Calculated properties

Sr$_{4}$SiAs$_{4}$ [P$\bar{4}$3n] by r2SCAN+rVV10 -> shear modulus 31 GPa, Young's modulus 77 GPa
Sr$_{8}$Y$_{3}$Cu$_{8}$ScNb$_{4}$O$_{32}$ [P1] by r2SCAN+U -> shear modulus 59 GPa, Young's modulus 154 GPa
Gd2Rh2Pb [Immm] by r2SCAN+rVV10 -> shear modulus 29 GPa, Young's modulus 80 GPa
double perovskite strontium yttrium ruthenate by r2SCAN meta-GGA -> shear modulus 72 GPa, Young's modulus 186 GPa
YInSe$_{2}$ [R$\bar{3}$m] by r2SCAN+rVV10 -> shear modulus 25 GPa, Young's modulus 63 GPa
Pt$_{4}$Cu$_{3}$Sb [I4/mmm] by r2SCAN meta-GGA -> shear modulus 59 GPa, Young's modulus 162 GPa
CaMnGe$_{2}$O$_{6}$ [C2/c] by r2SCAN+U -> shear modulus 47 GPa, Young's modulus 122 GPa
BaMn$_{2}$Ge$_{2}$ [I4/mmm] by r2SCAN meta-GGA -> shear modulus 46 GPa, Young's modulus 109 GPa
Mn2FeSi [F-43m] by DFT (PBEsol) -> shear modulus 161 GPa, Young's modulus 403 GPa
B2 TiOs by r2SCAN meta-GGA -> shear modulus 147 GPa, Young's modulus 372 GPa
Sc$_{2}$TiRh$_{5}$B$_{2}$ [P4/mbm] by r2SCAN meta-GGA -> shear modulus 107 GPa, Young's modulus 275 GPa
Ag$_{2}$InGaO$_{4}$ [P2/m] by r2SCAN+rVV10 -> shear modulus 38 GPa, Young's modulus 105 GPa
GeNbSe6 [P-1] by r2SCAN+rVV10 -> shear modulus 19 GPa, Young's modulus 48 GPa
Mn$_{6}$Fe$_{7}$ [C2/m] by r2SCAN meta-GGA -> shear modulus 56 GPa, Young's modulus 143 GPa
Cs$_{4}$Mn$_{3}$Cl$_{10}$ [I4/mmm] by r2SCAN+U+rVV10 -> shear modulus 12 GPa, Young's modulus 31 GPa
V$_{15}$GeP$_{64}$ [C2] by r2SCAN meta-GGA -> shear modulus 60 GPa, Young's modulus 145 GPa
scheelite-type neodymium arsenate by r2SCAN meta-GGA -> shear modulus 64 GPa, Young's modulus 169 GPa
Ga$_{3}$Re(NO$_{2}$)$_{4}$(NO$_{3}$)$_{16}$ [P1] by r2SCAN+rVV10 -> shear modulus 7 GPa, Young's modulus 19 GPa
TaMn$_{3}$ [P3m1] by r2SCAN meta-GGA -> shear modulus 103 GPa, Young's modulus 233 GPa
Mn4Co4GeSi3 [Pm] by r2SCAN meta-GGA -> shear modulus 85 GPa, Young's modulus 219 GPa
La$_{7}$In$_{3}$ [Immm] by r2SCAN+rVV10 -> shear modulus 21 GPa, Young's modulus 53 GPa
Pt$_{2}$GaSi$_{2}$ [P6$_{3}$/mmc] by r2SCAN meta-GGA -> shear modulus 52 GPa, Young's modulus 141 GPa
Ba$_{4}$TiNb$_{9}$O$_{18}$ [P4/mmm] by r2SCAN meta-GGA -> shear modulus 117 GPa, Young's modulus 292 GPa
Co$_{8}$SbO$_{4}$(PO$_{4}$)$_{3}$F$_{4}$ [P1] by r2SCAN+U -> shear modulus 42 GPa, Young's modulus 113 GPa